Calculated properties

r2SCAN+D3(BJ) gives monoclinic tin platinum selenide (Sn₂PtSe₆) (C2/m, no. 12) an enthalpy of formation of -0.46 eV/atom.
r2SCAN+rVV10 gives cubic Mn₁₂Ge₂SnSi (Fm-3, no. 202) an enthalpy of formation of -0.07 eV/atom.
r2SCAN+D3(BJ) gives InAl2Se3 (C2/m) an enthalpy of formation of -0.74 eV/atom.
HSE06 gives FrK2NbO4 (I-42m) an enthalpy of formation of -2.22 eV/atom.
r2SCAN gives rhombohedral Ca₂RhAl intermetallic (R3m, no. 160) an enthalpy of formation of -0.50 eV/atom.
rVV10 predicts that trigonal ruthenium palladium oxide (RuPd₂O₆) (P-31m, no. 162) has an enthalpy of formation of -0.63 eV/atom.
PET-OMat-S (machine-learned potential) gives Mn2TiS4 (Cm) an enthalpy of formation of -0.91 eV/atom.
HSE06 gives monoclinic PdPtNi₃ intermetallic (Pm, no. 6) (remark: doubtful: it includes the strain energy of another functional's geometry) an enthalpy of formation of -0.26 eV/atom.
r2SCAN gives monoclinic Pb₆S₂Te₃Se (Cm, no. 8) an enthalpy of formation of -0.58 eV/atom.
revTPSS predicts that tetragonal SnC₅Si₂ (I-4, no. 82) (remark: doubtful: it includes the strain energy of another functional's geometry) has an enthalpy of formation of 0.43 eV/atom.
MS1 predicts that monoclinic Mg₂Cd₂HgSeTe₄ (Cm, no. 8) has an enthalpy of formation of -0.63 eV/atom.
PET-OMAD-S (machine-learned potential) predicts that rhombohedral cesium potassium mercury antimonide (Cs₂K₂HgSb₂) (R-3m, no. 166) has an enthalpy of formation of -0.45 eV/atom.